{"compound": "orthorhombic RhMnP (001)", "space_group": "Pnma, orthorhombic", "system": "t_film = 3.5 Å", "method": "HSE06", "remark": "doubtful", "workfunction [eV]": 4.02}
{"compound": "orthorhombic Au2TaNbZr", "space_group": "Cmcm, orthorhombic", "method": "r²SCAN", "cell volume per atom [Å^3/atom]": 18.5}